Calculated properties

We ran HSE on the (10-10) surface of 1:2 ordered perovskite barium magnesium niobate (terminated by a half layer of BaMgO, with 2 O beneath, from the bulk band edges) and found that its electron affinity χ is 1.32 eV.

We ran HSE on the (10-10) surface of MgZnS2 (magnesium zinc sulfide) [P3m1] (ZnS-terminated, with MgS beneath, from the bulk band edges) and found that its electron affinity χ is 3.79 eV.

When Co(Hf) in Hf3ZrO8 (hafnium zirconium oxide) [I-42m] (Wyck. 4d, x/a = 0, y/b = 0.5, z/c = 0.25) is calculated with r2SCAN with HSE06 band edges (remark: further charges may be stable), the zero-phonon transition energy for electron capture by the q = -1 defect is 3.77 eV, the Franck–Condon shift for electron capture at charge -1 is 1.08 eV, the avg. phonon energy (e⁻ capture at q = -1) is 58 meV, the lower bound on the electron–phonon coupling strength (Huang–Rhys S) for electron capture at defect charge -1 is 18.6, the classical ΔEb for nonradiative electron capture at charge -1 is 1.66 eV and the vertical emission energy for radiative electron capture by the -1 state is 2.68 eV.

We ran r2SCAN+rVV10 on the (0001) surface of Cr2SeS3 [P3m1] (S-terminated, with Cr, S and Se beneath, from the bulk band edges) and found that its VBM depth below vacuum is 6.09 eV.

We ran r2SCAN+rVV10 with HSE06 band edges on As on Se's site in orthorhombic Bi2Se3 [Pnma] (site 4c at 0.37 0.25 0.55) and found that its ε(3+/+) − Ev is 0.56 eV, its Ec − ε(3+/+) is 0.97 eV, its ε(+/-) − Ev is 0.76 eV and its Ec − ε(+/-) is 0.77 eV.

When the V(Zn)-P(Te) complex in zinc telluride is calculated with HSE (remark: P_Te–v_Zn can rearrange into a lower defect), the binding energy of the complex (P(Te) (q = -1) + V(Zn) (q = 0) -> (P(Te)–V(Zn)) (q = -1), energy cost of separating the pair) is 0.17 eV, the binding energy of the complex (P(Te) (q = -1) + V(Zn) (q = -1) -> (P(Te)–V(Zn)) (q = -2), energy cost of separating the pair) is -0.19 eV and the binding energy of the complex (P(Te) (q = -1) + V(Zn) (q = -2) -> (P(Te)–V(Zn)) (q = -3), energy cost of separating the pair) is -1.39 eV.

When the (101) surface of SrAuIn [Pnma] (ending in SrAu over Sr) is calculated with r²SCAN, the direction-averaged surface stress (tensile positive) is 0.3 N/m.

We ran r²SCAN on a hole trapped by its own lattice distortion in BaSbO4B [Pnma] and found that its self-trapping energy is 1.02 eV, its level position above the VBM is 2.50 eV, its strain energy of the distorted lattice is 1.48 eV and its barrier height for site-to-site hopping is 0.31 eV.

We ran r²SCAN on the (110) surface of intermetallic Ca5Ag4Zn [P4/mmm] (Ca5Ag4Zn-terminated, with Ca5Ag4Zn beneath) and found that its work function Φ is 2.89 eV.

When the (10-10) surface of BaMg2Bi2 [P-3m1] (ending in half a plane of Ba over MgBi) is calculated with r2SCAN+rVV10, the direction-averaged surface stress (tensile positive) is -0.1 N/m.

When the (10-1) surface of CsAuCl4 [C2/c] (ending in Cl over Cl and CsAu, from the bulk band edges) is calculated with r2SCAN+rVV10, the VBM depth below vacuum is 7.37 eV.

We ran r2SCAN with HSE06 band edges on Br(Se) in ferroselite (iron diselenide) and found that its number of unpaired electrons in the +1 charge state is 0.00, its number of unpaired electrons in the 0 charge state is 1 and its number of unpaired electrons in the -1 charge state is 0.00.

We ran HSE on N on O's site next to interstitial H in wurtzite ZnO [P63mc] (remark: shallow levels aren't counted) and found that its minimum stable defect charge q is 0 e.

We ran r²SCAN on the (100) surface of intermetallic Ta3Ga2 [P4/mbm] (terminated by a half layer of Ta, with Ga beneath) and found that its change in distance of the outermost Ta atoms from the slab midplane on relaxation is -0.26 angstrom.

We ran r2SCAN with HSE06 band edges on Te(Zn) in Zn2TeS [Cm] (at (0.23, 0, 0.75), Wyckoff 2a) and found that its ZPL energy for hole capture by the -1 charge state is 1.21 eV, its reorganization energy for hole capture by the q = -1 defect is 0.54 eV, its mean phonon energy of the q → q + 1 hole-capture transition with q = -1 is 12 meV, its ΔEb (classical, nonradiative hole capture, q = -1) is 0.21 eV, its peak emission energy Eem for hole capture at charge -1 (if radiative) is 0.67 eV and its luminescence band width at room temperature for capture of a hole by the defect with charge -1 is 0.40 eV.

We ran r²SCAN on Cl migration by the interstitial mechanism in MgO [Fm-3m] (rock-salt, charge -1) and found that its E_mig for 3D diffusion is 1.01 eV.